When cubic (zinc blende) Al0.75Sc0.25N with 18.8 cation% substitutional Mg and compensating N vacancies (6.25% of N sites) (0 GPa, Al27Sc12Mg9N45 quasirandom supercell, single configuration) is calculated with r2SCAN (remark: the same calculation in HSE06 missed its lab check), the computed band gap Eg (counting any defect levels) is 1.5 eV.
When perovskite SrTiO3 with 4 Ba for Sr in 8 formula units (one quasi-random cell, stress-free, space group Cc) is calculated with HSE06 on r²SCAN+rVV10 geometries (remark: not checked against measurements), the computed band gap Eg is 3.6 eV.
We ran HSE06 on tetragonal (P42/nmc) HfO2 with N on 3.12% of the anion sites and F on 3.12% of the anion sites (Hf32O60N2F2 supercell, zero stress) (remark: not checked against measurements; the tetragonal cell is distorted, and is tetragonal only on average) and found that its computed band gap Eg (counting any defect levels) is 5.6 eV.
We ran HSE06 on r²SCAN+rVV10 geometries on layered hexagonal (held flat) Al0.75Sc0.25N with In on 8.33% of the cation sites (stress-free, one quasi-random Al32Sc12In4N48 cell) (remark: this method missed its lab check) and found that its computed band gap Eg (counting any defect levels) is 3.2 eV.
We ran HSE06 on tetragonal P42/nmc ZrO2 with C substituting 3.12% of the cations (0 GPa, Zr31CO64 quasirandom supercell, single configuration) (remark: not checked against measurements; the tetragonal cell is distorted, and is tetragonal only on average) and found that its computed band gap Eg (counting any defect levels) is 5.7 eV.
When tetragonal (P42/nmc) ZrO2 with Ce on 6.25% of the cation sites (clamped to the polar phase's (001) plane at +2% biaxial strain, in its own lowest orientation, one quasi-random Zr30Ce2O64 cell) is calculated with HSE06 on r²SCAN+rVV10 geometries (remark: not checked against measurements; the tetragonal cell is distorted, and is tetragonal only on average), the computed band gap Eg (counting any defect levels) is 4.2 eV.
When Pca2₁ Hf0.5Zr0.5O2 with 12.5% Gd on cation sites, compensated by vacancies on 3.12% of O sites (film orientation (001), +2% biaxial strain, Hf14Zr14Gd4O62 simulation cell, one quasi-random structure) is calculated with r²SCAN+rVV10 (remark: not checked against measurements; 4f levels left out), the computed band gap Eg (counting any defect levels) is 4.1 eV.
When rutile-type TiO2 with 1 substitutional Ba on the Ti sublattice and 2 interstitial H per 16-formula-unit cell (most stable arrangement identified, P1 cell fully relaxed at 0 GPa) is calculated with DD-PBE0 on r²SCAN+rVV10 geometries (remark: not checked against measurements; the rutile cell is partly reconstructed; the rutile cell can't hold a distortion that may lower it), the computed band gap Eg is 3.5 eV.
We ran LDA on zinc blende AlN with Ge on 12.5% of the cation sites and compensating vacancies on 4.17% of the cation sites (stress-free, one quasi-random Al40Ge6N48 cell) (remark: the same calculation in HSE06 missed its lab check) and found that its computed band gap Eg (counting any defect levels) is 1.8 eV.
We ran HSE06 on r²SCAN+rVV10 geometries on the 180° (010) wall between ferroelectric domains of Pca21 orthorhombic HfO2 (tetragonal mode keeps its sign, polar-layer registry shifted by half a unit cell, lattice strain of 0% in a and +3% in b, normal to the polar direction) (remark: not checked against measurements) and found that its computed band gap Eg (of a single domain, on the supercell's k-mesh) is 6.0 eV, its computed band gap Eg (with the walls, on the supercell's k-mesh) is 6.0 eV, its valence-band offset relative to a single domain is 0.04 eV and its CBO relative to a single domain is 0.00 eV.
We ran PBEsol on tetragonal (P42/nmc) Hf0.5Zr0.5O2 with Sc on 12.5% of the cation sites and compensating vacancies on 3.12% of the O sites (stress-free, one quasi-random Hf14Zr14Sc4O62 cell) (remark: not checked against measurements) and found that its computed band gap Eg (counting any defect levels) is 4.0 eV.
When Pca2₁ HfO2 with 6.25% Gd on cation sites, compensated by vacancies on 1.56% of O sites (film orientation (111), -2% biaxial strain, Hf30Gd2O63 simulation cell, one quasi-random structure) is calculated with LDA (remark: not checked against measurements; 4f levels left out), the computed band gap Eg (counting any defect levels) is 3.3 eV.
When polar orthorhombic (Pca21) HfO2 with Al on 3.12% of the cation sites and F on 1.56% of the anion sites (stress-free, one quasi-random Hf31AlO63F cell) is calculated with HSE06 on r²SCAN+rVV10 geometries (remark: not checked against measurements), the computed band gap Eg (counting any defect levels) is 6.1 eV.
When wurtzite AlN with 16.7% Zn and 16.7% Si on the cation sublattice (0 GPa, Al32Zn8Si8N48 quasirandom supercell, single configuration) is calculated with HSE06 on r²SCAN+rVV10 geometries (remark: this method missed its lab check), the computed band gap Eg (counting any defect levels) is 4.0 eV.
When wurtzite AlN with Zn on 16.7% of the cation sites and Zr on 16.7% of the cation sites ((0001) film at -2% biaxial strain, one quasi-random Al32Zn8Zr8N48 cell) is calculated with LDA (remark: the same calculation in HSE06 missed its lab check), the computed band gap Eg (counting any defect levels) is 1.7 eV.
We ran HSE06 on r²SCAN+rVV10 geometries on wurtzite AlN doped with Sc (50% of all cation sites), with the dopants restricted to alternating c-planes (mechanically free, Al24Sc24N48 cell, homogeneous polarity inversion along the layered hexagonal pathway) and found that its computed band gap Eg (at the transition state) is 3.2 eV.
We ran DD-PBE0 on r²SCAN+rVV10 geometries on rutile TiO2 with 1 Hf for Ti in 8 formula units ((110) film at -2% biaxial strain, space group C2/m) (remark: not checked against measurements; for one orientation of the dopants) and found that its computed band gap Eg is 3.2 eV.
We ran HSE06 on r²SCAN+rVV10 geometries on wurtzite-type AlN with scandium substituted on 25% of the cation sites ((0001) epitaxial film, +1% biaxial strain, alloy modeled by one Al36Sc12N48 SQS, polarization reversal of 48 formula units along the lowest path found without constraints) and found that its computed band gap Eg (at the transition state) is 4.0 eV.
We ran PBEsol on (Ca, O)-codoped zb-AlN (Ca on 4.17% of cation sites, O on 4.17% of anion sites) (0 GPa, Al46Ca2N46O2 quasirandom supercell, single configuration) (remark: the same calculation in HSE06 missed its lab check) and found that its computed band gap Eg (counting any defect levels) is 2.6 eV.
When wurtzite Al0.75Sc0.25N with Mg on 12.5% of the cation sites and compensating vacancies on 4.17% of the N sites (stress-free, one quasi-random Al30Sc12Mg6N46 cell) is calculated with HSE06 (remark: this method missed its lab check), the computed band gap Eg (counting any defect levels) is 2.5 eV.
We ran HSE06 on r²SCAN+rVV10 geometries on Ca-doped tetragonal (P42/nmc) ZrO2 with Ca on 3.12% of cation sites and compensating vacancies on 1.56% of O sites (in-plane lattice fixed to the polar phase's (001) plane at +1% biaxial strain, most stable orientation of this phase, one Zr31CaO63 special quasirandom structure) (remark: not checked against measurements) and found that its computed band gap Eg (counting any defect levels) is 5.4 eV.
When the 180° domain wall on (21-30) in wurtzite AlN (an IDB* with a kink every 2½ cells, whose step moves those kinks, at -4% biaxial strain across the polar axis) is calculated with HSE06 on r²SCAN+rVV10 geometries (remark: not checked against measurements; small changes of the gap are unreliable), the computed band gap Eg (of a single domain, on the supercell's k-mesh) is 6.1 eV, the computed band gap Eg (with the walls, on the supercell's k-mesh) is 6.1 eV, the valence-band offset relative to a single domain is -0.05 eV and the CBO relative to a single domain is 0.01 eV.
We ran HSE06 on r²SCAN+rVV10 geometries on substoichiometric polar Pca2_1 HfO2 with uncompensated oxygen vacancies occupying 3.12% of the O sublattice ((001) film at 0% biaxial strain, Hf32O62 cell, lowest unconstrained path found for polarization reversal in 32 formula units) and found that its computed band gap Eg (at the transition state) is 2.2 eV.
We ran HSE06 on wurtzite GaN with 25% Mg and 12.5% Nb on the cation sublattice (0 GPa, Ga30Mg12Nb6N48 quasirandom supercell, single configuration) (remark: this method missed its lab check) and found that its computed band gap Eg (counting any defect levels) is 2.5 eV.
We ran r²SCAN+rVV10 on NaCl-type Ga0.75Sc0.25N with Al substituting 33.3% of the cations (0 GPa, Ga20Al16Sc12N48 quasirandom supercell, single configuration) (remark: the same calculation in HSE06 missed its lab check) and found that its computed band gap Eg (counting any defect levels) is 2.5 eV.
We ran HSE06 on tetragonal (P42/nmc) HfO2 with Sc on 9.38% of the cation sites and P on 9.38% of the cation sites (stress-free, one quasi-random Hf26Sc3P3O64 cell) (remark: not checked against measurements; the tetragonal cell is distorted, and is tetragonal only on average) and found that its computed band gap Eg (counting any defect levels) is 6.1 eV.
We ran HSE06 on r²SCAN+rVV10 geometries on wurtzite ZnO with Mg on 33.3% of the cation sites ((0001) film at +1% biaxial strain, one quasi-random Zn32Mg16O48 cell, uniform polarization reversal through the layered hexagonal structure) and found that its computed band gap Eg (at the transition state) is 3.7 eV.
When anatase TiO2 with 1 Y for Ti and 1 V for Ti in 8 formula units (lowest arrangement found, stress-free, space group Cm) is calculated with HSE06 on r²SCAN+rVV10 geometries (remark: not checked against measurements; functionals give different space groups), the computed band gap Eg is 3.2 eV.
We ran PBEsol on Mg-substituted Pbca Hf0.5Zr0.5O2 (antipolar orthorhombic), Mg/(all cations) = 3.12%, compensating O vacancy site fraction = 1.56% (in-plane lattice fixed to the polar phase's (111) plane at +3% biaxial strain, most stable orientation of this phase, one Zr16Hf15MgO63 special quasirandom structure) (remark: not checked against measurements) and found that its computed band gap Eg (counting any defect levels) is 3.7 eV.
When wurtzite-type Al0.67Sc0.33N with boron substituted on 8.33% of the cation sites (film orientation (0001), +1% biaxial strain, Al28Sc16B4N48 simulation cell, one quasi-random structure) is calculated with LDA (remark: the same calculation in HSE06 missed its lab check), the computed band gap Eg (counting any defect levels) is 2.2 eV.
We ran r²SCAN+rVV10 on Pca2₁ ZrO2 with 12.5% Ti on the cation sites (film orientation (001), +2% biaxial strain, Zr28Ti4O64 simulation cell, one quasi-random structure) (remark: not checked against measurements; the polar phase is strongly distorted) and found that its computed band gap Eg (counting any defect levels) is 3.5 eV.
We ran HSE06 on r²SCAN+rVV10 geometries on wurtzite Zn0.67Mg0.33O doped with Ga (12.5% of cation sites), charge-compensated by cation vacancies (6.25% of cation sites) (σ = 0, Zn23Mg16Ga6O48 SQS (one configuration), lowest path found for P reversal of 48 f.u., no constraint on the path) and found that its computed band gap Eg (at the transition state) is 3.1 eV.